Compound & Symmetry & Case & Functional & Remark & Result \\
\hline
AgReO4 & I41/a & - & r2SCAN+rVV10 & - & total magnetic moment per atom 0.0 Bohr magnetons per atom \\
(101̄) NaSbP₂S₆ surface & #4 & - & r2SCAN+rVV10 & - & γ_surf 0.2 J m⁻² \\
tin telluride Sn₃Te₄ & #166 & - & HSE & - & calculated VBM–CBM gap 0.0 eV \\
h-BN & - & manganese at the boron position (Mn_B) & the study of a defect (r2SCAN+rVV10, against HSE06's band edges) & - & defect formation energy for a midgap Fermi level, minimized over the allowed atomic chemical potentials 3.88 eV \\
tantalum iron silicide Ta₄Fe₄Si₇ & #139 & - & r²SCAN & - & max. atomic moment 1.58 μB; saturation magnetization 0.00 T; absolute DOS spin polarization at EF 0.00 %; energy gain of the FM state over the most stable alternative spin configuration -25 meV per magnetic atom \\
(012) D0a TaNi₃ surface & - & non-spin-polarized & r²SCAN & - & γ_surf 2.7 J m⁻² \\
thortveitite (Sc₂Si₂O₇) & #12 & - & DD-RSH-CAM & - & calculated VBM–CBM gap 8.7 eV \\
calcium niobium oxide Ca₃Nb₂O₈ & #88 & - & HSE & - & E_form -3.0 eV/atom \\
BaSb₂O₄ & #12 & - & r2SCAN+rVV10 & - & theoretical density 5.10 g cm⁻³; formation energy ΔEcp relative to the most competing phases 6 meV/atom; E_coh 4.73 eV/atom \\
CePtGe2 & Immm & - & r²SCAN & - & E_form -1.0 eV/atom \\
gamma′-TiCo₃ & - & - & r²SCAN & - & Wulff shape elongation 1; Wulff shape flatness 1; dominant facet family's share of the equilibrium crystal shape (ECS) area 35 %; average surface energy γ_avg of the Wulff particle 2.521 J m⁻²; 5 nm particle formation energy 0.064 eV/atom; sphericity of the Wulff shape 0.97 \\
(112̄1) intermetallic LaMgAg surface & #189 & - & RPBE & - & adsorption energy of atomic hydrogen at the GGA-RPBE level -0.731 eV; *CO adsorption energy ΔE from RPBE -1.38 eV; RPBE adsorption energy of H relative to that of CO 0.65 eV \\
vanadium gallium carbide V₄GaC₃ & #194 & - & r²SCAN & - & E_form -0.6 eV/atom \\
HfSnO4 & Cmmm & - & HSE & - & calculated minimum direct energy gap 4.15 eV; theoretical density 8.11 g cm⁻³; formation energy ΔEcp relative to the most competing phases 23 meV/atom \\
magnesium cadmium selenide MgCd₂Se₃ & #36 & (100) slab & the study of adsorption in HSE06 (starting from r2SCAN+rVV10's structures) & - & ΔE_S* (HSE06) 1.03 eV \\
ilmenite-type ZnSnO₃ & - & - & DD-RSH-CAM with spin-orbit coupling & - & calculated DD-RSH-CAM Eg(min. direct) − Eg(fundamental) 0.10 eV \\
perovskite YTiO3 & Pnma & - & HSE & - & E_form -3.4 eV/atom \\
praseodymium gold phosphide Pr₂AuP₃ & #62 & - & r²SCAN & - & theoretical density 7.06 g cm⁻³; formation energy ΔEcp relative to the most competing phases 35 meV/atom; total density of states (TDOS) at EF 0.09 per eV per atom \\
(010) Li₃PS₄ surface & #31 & - & r2SCAN+rVV10 & - & ionisation energy 6.1 eV \\
tetragonal SiS2 & I-42d & (101) surface & r2SCAN+rVV10 & - & γ_surf 0.9 J m⁻² \\
CO2 & Pa-3 & P on O's site & r2SCAN+rVV10, against HSE06's band edges & relaxed again to a volume 8% smaller than its try's & depth of the donor charge transition level from the CBM 6.23 eV; acceptor level position above Ev 5.92 eV; depth of the defect's deepest level from the nearer band edge 2.82 eV; defect-related photoluminescence (PL) peak energy 5.53 eV; classical capture barrier 19.66 eV \\
aluminum sulfide AlS & #160 & copper interstitial (Cuᵢ) & r2SCAN+rVV10, against HSE06's band edges & - & depth of the donor charge transition level from the CBM 0.43 eV; depth of the defect's deepest level from the nearer band edge 0.43 eV \\
V₂O₃(OH)₂ & #12 & - & r2SCAN+U+rVV10 & the magnetic order is undecided & max. atomic moment 0.79 μB; saturation magnetization 0.27 T; energy gain of the FM state over the most stable alternative spin configuration 1 meV per magnetic atom \\
scandium hafnium nitride ScHf₆N & #15 & (112̄) slab & r²SCAN & - & γ_surf 2.1 J m⁻² \\
Li₂Ga₂TeS₃ & #5 & - & HSE & - & calculated VBM–CBM gap 3.5 eV \\
scandium hafnium nitride ScHf₂N₃ & #164 & - & r²SCAN & - & bulk elastic modulus 256 GPa \\
AgAlSnTe4 & I-4 & - & r2SCAN+rVV10 & - & bulk elastic modulus 30 GPa \\
HfTi3 & P63/mmc & - & r²SCAN & - & bulk elastic modulus 114 GPa \\
intermetallic La₁₁Au₁₂GaBi₁₆ & #81 & - & GGA-PBEsol & - & volume per atom 27 Å3/atom \\
Cd₇Si₈SbAs₄P₁₂ & #1 & - & r2SCANh & - & E_form -0.2 eV/atom \\
zirconium niobium boride ZrNbB₂ & #38 & - & r2SCAN+rVV10 & - & E_form -0.8 eV/atom \\
Ba2Zn6Ge3 & P-62m & (10-10) surface & r²SCAN & on (10−10), N next to Ba, H to Ge & E_ads(dissociated NH₃, adjacent fragments, r2SCAN) -0.41 eV \\